First-principles data

Formula & System & Method & Remark & Result \\
\hline
Mn at the Cu(001)/TiN(001) coincidence interface & interfacial solute density of one atom per 0.83 nm², 13:9 surface cells in coincidence at 33.7°, TiN side strained by 1.5% and 1.5% & RPBE & the same calculation in r2SCAN missed its lab check; an idealized interface, with no sites tried inside the TiN & ΔW$_{sep}$ per solute atom (Rice-Wang), solute on the TiN fracture surface, negative for embrittlement 2.39 eV \\
bcc W Σ5 (210)[001] symmetrical tilt grain boundary with N impurity & solute coverage of one atom per 0.90 nm² & RPBE & only its sign in r2SCAN was checked against measurements & Rice-Wang strengthening energy per solute atom (positive = strengthening, negative = embrittling), solute in its most stable site on either fracture surface -1.25 eV \\
Al at the (20-21)[1-210] symmetric tilt grain boundary of hcp Ru & solute coverage of one atom per 0.72 nm² & PBEsol & only its sign in r2SCAN was checked against measurements & Rice-Wang strengthening energy per solute atom (positive = strengthening, negative = embrittling), solute in its most stable site on either fracture surface -0.67 eV \\
P segregant at the Ti-terminated Mo(110)/TiN(111) coincidence interface & interfacial solute density of one atom per 0.98 nm², 14:13 surface cells in coincidence at 0.8°, TiN side strained by 0.2% and -2.7% & RPBE & the same calculation in r2SCAN missed its lab check; an idealized interface, with no sites tried inside the TiN & free-surface minus interface segregation energy per solute atom (Rice-Wang, negative = embrittling), with the solute on the Mo fracture surface -1.56 eV \\
S substituting for Mo at the coincidence interface of tetragonal MoSi2(110) with two sheets of graphene & solute density one per 0.71 nm², 4:13 coincidence cell, 13.9° rotation, graphene strained by 2.1% and 1.8% & RPBE+D4 & the same calculation in r2SCAN missed its lab check; an idealized interface, with no sites tried inside the graphene & ΔW$_{sep}$ per solute atom (Rice-Wang), solute on the MoSi$_2$ fracture surface, negative for embrittlement -1.89 eV \\
hydrogen atom occupying an interstitial hole at the Σ3 (112)[1-10] symmetric tilt CSL boundary in CsCl-structure NiAl & solute coverage of one atom per 0.80 nm² & r²SCAN & not checked against measurements & effect of solute on work of separation, per solute atom, Rice-Wang (positive = cohesion-enhancing, negative = embrittling), without solute rearrangement to other surface sites -0.80 eV; W$_{sep}$(segregated) − W$_{sep}$(clean), as-cleaved solute position -0.16 J/m²; E$_{seg}$^FS of an interstitial solute from bulk NiAl, solute kept at its as-cleaved position (negative = bound) -1.15 eV \\
O at the Σ17 (410)[001] symmetric tilt grain boundary in fcc Cu & one solute atom per 0.79 nm² & r²SCAN & only its sign was checked against measurements & Rice-Wang strengthening energy per solute atom (positive = strengthening, negative = embrittling), solute in its most stable site on either fracture surface -0.91 eV; change in work of separation per area, solute in the most favourable surface site on either side of the fracture -0.18 J/m² \\
Si at the Σ7 (321)[-111] symmetric tilt grain boundary in bcc Mo & one solute atom per 0.93 nm² & PBEsol & only its sign in r2SCAN was checked against measurements & Rice-Wang strengthening energy per solute atom (positive = strengthening, negative = embrittling), solute in its most stable site on either fracture surface -0.48 eV \\
Mn substituting for Al at the Σ5 (310)[001] symmetric tilt grain boundary in CsCl-type RuAl & one solute atom per 0.84 nm² & r²SCAN & not checked against measurements; the host has moments that may be an artifact & Rice-Wang strengthening energy per solute atom (positive = strengthening, negative = embrittling), solute in its most stable site on either fracture surface -0.02 eV; change in work of separation per area, solute in the most favourable surface site on either side of the fracture 0.00 J/m²; segregation energy at the free surface for the solute in its preferred site on either fracture surface, zero at a substitutional site in bulk RuAl (negative = segregates) -0.19 eV \\
fluorine atom occupying an interstitial hole at the Σ3 (112)[1-10] symmetric tilt CSL boundary in CsCl-structure IrAl & solute coverage of one atom per 0.88 nm² & PBEsol & not checked against measurements & Rice-Wang strengthening energy per solute atom (positive = strengthening, negative = embrittling), solute in its most stable site on either fracture surface -3.69 eV \\
interstitial H at the metastable form of the coincidence interface of Al3Sc(111) with N-terminated wurtzite AlN(000-1) & interfacial solute density of one atom per 1.16 nm², 4:13 surface cells in coincidence at 13.9°, AlN side strained by 3.2% and 3.2% & PBEsol & the same calculation in r2SCAN missed its lab check; an idealized interface, with no sites tried inside the AlN; the clean interface may be only metastable; the conductor would break within itself first; the fracture surfaces are metastable & ΔW$_{sep}$ per solute atom (Rice-Wang), solute on the Al$_3$Sc fracture surface, negative for embrittlement -0.39 eV \\
Cu segregant at the Ti-terminated Rh(111)/TiN(111) coincidence interface & interfacial solute density of one atom per 1.00 nm², 16:13 surface cells in coincidence at 13.9°, TiN side strained by -0.4% and -0.4% & PBEsol & the same calculation in r2SCAN missed its lab check; an idealized interface, with no sites tried inside the TiN; the conductor would break within itself first & free-surface minus interface segregation energy per solute atom (Rice-Wang, negative = embrittling), with the solute on the Rh fracture surface -0.26 eV \\
NiAl(110)/3C-SiC(111) CSL heterointerface (Si-terminated SiC) with interstitial C & interfacial solute density of one atom per 1.16 nm², 10:14 surface cells in coincidence at 10.9°, SiC side strained by 1.4% and -0.6% & r²SCAN & this method missed its lab check; an idealized interface, with no sites tried inside the SiC; includes a transfer of charge that parted faces wouldn't have & ΔW$_{sep}$ per solute atom (Rice-Wang), solute on the SiC fracture surface, negative for embrittlement -0.41 eV; segregation-induced change in W$_{sep}$ per unit area (solute staying on the SiC fracture surface) -0.06 J/m² \\
Cl segregated at the Σ5 (210)[001] symmetric tilt grain boundary in fcc Rh & solute coverage of one atom per 0.81 nm² & PBEsol & only its sign in r2SCAN was checked against measurements & Rice-Wang strengthening energy per solute atom (positive = strengthening, negative = embrittling), solute in its most stable site on either fracture surface -3.70 eV \\
Cu substituting for Al at the coincidence interface of Al$_3$Sc(111) with Ti-terminated TiN(111) & interfacial solute density of one atom per 0.87 nm², 1:4 surface cells in coincidence at 0°, TiN side strained by -3.4% and -3.4% & r²SCAN & this method missed its lab check; an idealized interface, with no sites tried inside the TiN; the conductor would break within itself first & ΔW$_{sep}$ per solute atom (Rice-Wang), solute on the Al$_3$Sc fracture surface, negative for embrittlement 0.27 eV; segregation-induced change in W$_{sep}$ per unit area (solute staying on the Al$_3$Sc fracture surface) 0.05 J/m² \\
Co substituting for Mo at the (112)[1-10] symmetric tilt grain boundary in C11b MoSi2 & one solute atom per 0.82 nm² & r²SCAN & not checked against measurements & Rice-Wang strengthening energy per solute atom (positive = strengthening, negative = embrittling), solute in its most stable site on either fracture surface -1.43 eV; change in work of separation per area, solute in the most favourable surface site on either side of the fracture -0.28 J/m²; segregation energy at the free surface for the solute in its preferred site on either fracture surface, zero at a substitutional site in bulk MoSi$_2$ (negative = segregates) -2.00 eV \\
interstitial H at the coincidence interface of Si-terminated CoSi2(111) with two sheets of graphene & solute density one per 1.10 nm², 3:7 coincidence cell, 10.9° rotation, graphene strained by 0.1% and 0.1% & rev-vdW-DF2 & the same calculation in r2SCAN missed its lab check; an idealized interface, with no sites tried inside the graphene & Rice–Wang ΔW$_{sep}$ per solute atom (solute on the graphene fracture surface, < 0 if embrittling) 1.86 eV \\
As substituting for Si at the coincidence interface of C54 TiSi2(001) with Ta-terminated WC-type TaN(0001) & a single solute atom per 1.38 nm², 7:19 in-plane cell ratio, misoriented by 4.2°, TaN strained -1.2%/-1.8%, shortest axis taken as a and longest as c & r²SCAN & this method missed its lab check; an idealized interface, with no sites tried inside the TaN; the host has moments that may be an artifact; the conductor would break within itself first & ΔW$_{sep}$ per solute atom (Rice-Wang), solute on the TiSi$_2$ fracture surface, negative for embrittlement -0.48 eV; segregation-induced change in W$_{sep}$ per unit area (solute staying on the TiSi$_2$ fracture surface) -0.06 J/m² \\
S at the Cu/β-Si$_3$N$_4$ coincidence phase boundary, (111) plane of Cu against (0001) plane of β-Si$_3$N$_4$ & interfacial solute density of one atom per 0.50 nm², 9:1 surface cells in coincidence at 0°, Si$_3$N$_4$ side strained by -0.3% and -0.3% & PBEsol & the same calculation in r2SCAN missed its lab check; an idealized interface, with no sites tried inside the Si3N4; the conductor would break within itself first; the fracture surfaces are metastable & free-surface minus interface segregation energy per solute atom (Rice-Wang, negative = embrittling), with the solute on the Cu fracture surface -1.86 eV \\
Re segregant at the Ta-terminated Mo(110)/WC-type TaN(0001) coincidence interface & interfacial solute density of one atom per 1.05 nm², 15:14 surface cells in coincidence at 0.4°, TaN side strained by 1.4% and -0.7% & r²SCAN & this method missed its lab check; an idealized interface, with no sites tried inside the TaN; the host has moments that may be an artifact & ΔW$_{sep}$ per solute atom (Rice-Wang), solute on the TaN fracture surface, negative for embrittlement 0.95 eV; segregation-induced change in W$_{sep}$ per unit area (solute staying on the TaN fracture surface) 0.14 J/m² \\
Cl occupying a Cu site at the coincidence-site-lattice Σ5 (310)[001] symmetric tilt boundary in θ-CuAl$_2$ & solute coverage of one atom per 0.91 nm² & r²SCAN & not checked against measurements & Rice-Wang strengthening energy per solute atom (positive = strengthening, negative = embrittling), solute in its most stable site on either fracture surface -3.40 eV; change in work of separation per area, solute in the most favourable surface site on either side of the fracture -0.60 J/m²; segregation energy at the free surface for the solute in its preferred site on either fracture surface, zero at a substitutional site in bulk CuAl$_2$ (negative = segregates) -4.02 eV \\
interstitial O at the coincidence interface of CoAl(110) with Si-terminated 3C-SiC(111) & one solute atom per 0.90 nm², matched at 8:11 surface cells, rotated by 12.4°, SiC strained by 3.1% and -3.3% & RPBE & the same calculation in r2SCAN missed its lab check; an idealized interface, with no sites tried inside the SiC; the host has moments that may be an artifact; the interface was relaxed in a higher electronic state; includes a transfer of charge that parted faces wouldn't have & ΔW$_{sep}$ per solute atom (Rice-Wang), solute on the SiC fracture surface, negative for embrittlement -0.78 eV \\
Si substituting for Ru at the coincidence interface of RuAl(110) with Ti-terminated TiN(111) & one solute atom per 1.64 nm², matched at 13:21 surface cells, rotated by 11.3°, TiN strained by 1.7% and -1.2% & RPBE & the same calculation in r2SCAN missed its lab check; an idealized interface, with no sites tried inside the TiN; the conductor would break within itself first & ΔW$_{sep}$ per solute atom (Rice-Wang), solute on the TiN fracture surface, negative for embrittlement -0.07 eV \\
Co segregant at the N-terminated Ru(0001)/TiN(111) coincidence interface & interfacial solute density of one atom per 1.01 nm², 16:13 surface cells in coincidence at 13.9°, TiN side strained by 0.3% and 0.3% & PBEsol & the same calculation in r2SCAN missed its lab check; an idealized interface, with no sites tried inside the TiN & ΔW$_{sep}$ per solute atom (Rice-Wang), solute on the TiN fracture surface, negative for embrittlement -0.62 eV \\
O segregated at the Σ5 (210)[001] symmetric tilt grain boundary in fcc Ir & solute coverage of one atom per 0.83 nm² & r²SCAN & only its sign was checked against measurements; a lower, rearranged form isn't counted; the fracture surfaces are metastable & effect of solute on work of separation, per solute atom, Rice-Wang (positive = cohesion-enhancing, negative = embrittling), without solute rearrangement to other surface sites -2.67 eV; W$_{sep}$(segregated) − W$_{sep}$(clean), as-cleaved solute position -0.52 J/m² \\
substitutional Sn on Co sites at the Σ11 (113)[1-10] symmetric tilt grain boundary of fluorite-type CoSi$_2$ & solute coverage of one atom per 0.94 nm² & RPBE & not checked against measurements; the fracture surfaces are metastable & effect of solute on work of separation, per solute atom, Rice-Wang (positive = cohesion-enhancing, negative = embrittling), without solute rearrangement to other surface sites -2.66 eV \\
H at the coincidence interface of Cu(111) with Ta-terminated rock-salt TaN(111) & one solute atom per 0.72 nm², matched at 13:9 surface cells, rotated by 13.9°, TaN strained by -2.3% and -2.3% & PBEsol & the same calculation in r2SCAN missed its lab check; an idealized interface, with no sites tried inside the TaN; the partner has distorted; the conductor would break within itself first & free-surface minus interface segregation energy per solute atom (Rice-Wang, negative = embrittling), with the solute on the Cu fracture surface -0.13 eV \\
Al substituting for Co at the coincidence interface of Si-terminated CoSi2(111) with N-terminated WC-type TaN(0001) & interfacial solute density of one atom per 0.86 nm², 7:12 surface cells in coincidence at 10.9°, TaN side strained by -2.2% and -2.2% & r²SCAN & this method missed its lab check; an idealized interface, with no sites tried inside the TaN; a lower structure may exist; the clean interface may be only metastable; the conductor would break within itself first; the fracture surfaces are metastable & ΔW$_{sep}$ per solute atom (Rice-Wang), solute on the TaN fracture surface, negative for embrittlement -0.98 eV; segregation-induced change in W$_{sep}$ per unit area (solute staying on the TaN fracture surface) -0.18 J/m² \\
P replacing Al at the coincidence interface between Al$_3$Sc(111) and Ru(0001) & area per solute 0.87 nm², surface cell ratio 3:13, relative rotation 16.1°, residual Ru strain 2.7% / 2.7% & r²SCAN & this method missed its lab check; an idealized interface, with no sites tried inside the Ru; the conductor would break within itself first & ΔW$_{sep}$ per solute atom (Rice-Wang), solute on the Al$_3$Sc fracture surface, negative for embrittlement -0.37 eV; segregation-induced change in W$_{sep}$ per unit area (solute staying on the Al$_3$Sc fracture surface) -0.07 J/m² \\
boron interstitial at the coincident-site interface joining the tetragonal polymorph of MoSi$_2$(110) to the N-terminated TiN(111) face & interfacial solute density of one atom per 0.71 nm², 4:9 surface cells in coincidence at 0.1°, TiN side strained by 0.9% and 0.6% & RPBE & the same calculation in r2SCAN missed its lab check; an idealized interface, with no sites tried inside the TiN; the fracture surfaces are metastable & ΔW$_{sep}$ per solute atom (Rice-Wang), solute on the TiN fracture surface, negative for embrittlement -0.93 eV \\
N at the coincidence heterointerface of Rh(111) on Si-terminated 3C-SiC(111) & interfacial solute density of one atom per 0.75 nm², 4:3 surface cells in coincidence at 30°, SiC side strained by 0.7% and 0.7% & PBEsol & the same calculation in r2SCAN missed its lab check; an idealized interface, with no sites tried inside the SiC; the conductor would break within itself first & free-surface minus interface segregation energy per solute atom (Rice-Wang, negative = embrittling), with the solute on the Rh fracture surface -1.38 eV \\
interstitial N at the coincidence interface of NiAl(110) with two sheets of graphene & solute density one per 1.04 nm², 9:20 coincidence cell, 30° rotation, graphene strained by 0.8% and -1.2% & r2SCAN+rVV10 & the same calculation in r2SCAN missed its lab check; an idealized interface, with no sites tried inside the graphene & ΔW$_{sep}$ per solute atom (Rice-Wang), solute on the NiAl fracture surface, negative for embrittlement 0.05 eV; segregation-induced change in W$_{sep}$ per unit area (solute staying on the NiAl fracture surface) 0.01 J/m² \\